DFT results

crystal, space group, method, result
monoclinic Ca3HfNa2O6, #12, r2SCAN, electron mass (along [101]) 0.55 m_e; electron mass (along b) 0.67 m_e; electron mass (at 3° from [10−1]) 1.4 m_e
monoclinic BaBi2, #11, r2SCAN+rVV10, mean Bader basin volume (Ba) 29.2 Å³; mean Bader basin volume (Bi) 41.5 Å³
monoclinic Cl2FHgRb, #11, r2SCAN+rVV10, volume 24.7 Å³ per atom
rhombohedral AlFe3Ge, #166, r2SCAN, states at the Fermi level per eV per atom of its element (Fe 3d) 0.35; states at the Fermi level per eV per atom of its element (Al 3p) 0.17; states at the Fermi level per eV per atom of its element (Ge 4s) 0.021; states at the Fermi level per eV per atom of its element (Ge 4p) 0.14
monoclinic BiNb3O9, #11, r2SCAN, field gradient Vzz (Bi) 14.5 ×10²¹ V/m²; field gradient's asymmetry (Bi) 0.25; quadrupole coupling size (Bi) 148 MHz; highest NQR line (Bi) 24.5 MHz
ZrRh4Zn2Si, P4/mmm, r2SCAN, field gradient Vzz (Zr) 1.96 ×10²¹ V/m²; field gradient's asymmetry (Zr) 0.00; quadrupole coupling size (Zr) 8.36 MHz; highest NQR line (Zr) 2.51 MHz; field gradient Vzz (Rh) -2.48 ×10²¹ V/m²; field gradient's asymmetry (Rh) 0.34
tetragonal IrMg5Pt4, #123, r2SCAN, colour CIELAB (L*) 86; colour CIELAB (a*) 0.00; colour CIELAB (b*) 6; colour CIELAB (C*) 6
monoclinic La5Nb2O12, #12, r2SCAN, magnetic moment 0.00 μB per atom
hexagonal Ba5F20Nb3O3, #176, r2SCAN, electron density of states mass 6.3 m_e; effective density of conduction states at 300 K 4e+20 per cm³; distance to the next conduction band of its spin 0.00 eV; distance to the conduction bottom of the other spin 4.53 eV; hole density of states mass 22 m_e; effective density of valence states at 300 K 2.6e+21 per cm³
monoclinic Br2Cl4PuTl2, #12, r2SCAN+rVV10 shifted to the HSE06 gap, refractive index at long wavelengths 2.01; electronic permittivity 4.04; refractive index at 589 nm 2.11; birefringence at long wavelengths 0.069; birefringence at 589 nm 0.121; onset of direct absorption at 1 per μm 2.25 eV
orthorhombic Br4I2Rb2Rh, #69, r2SCAN+rVV10, site moments (Rh) 0.25 μB; site moments (I) 0.13 μB
MnBr4, C2/c, r2SCAN+U+rVV10, volume 27.4 Å³ per atom
Ba2RhHfO6, Fm-3m, r2SCAN, volume 13.6 Å³ per atom
Sc4Ir2CuZn, R-3m, r2SCAN, quadrupole coupling size (Zn) 0.666 MHz; highest NQR line (Zn) 0.200 MHz
BaRh2Ge2, I4/mmm, r2SCAN, elastic constant (C11) 156 GPa; elastic constant (C12) 68.8 GPa; elastic constant (C13) 47.5 GPa; elastic constant (C33) 67.9 GPa; elastic constant (C44) 44.3 GPa; elastic constant (C66) 72.7 GPa
TlNiAlF6, P312, r2SCAN+U, field gradient Vzz (Al) 0.20 ×10²¹ V/m²; field gradient's asymmetry (Al) 0.00; quadrupole coupling size (Al) 0.726 MHz; highest NQR line (Al) 0.218 MHz; field gradient Vzz (F) -6.47 ×10²¹ V/m²; field gradient's asymmetry (F) 0.75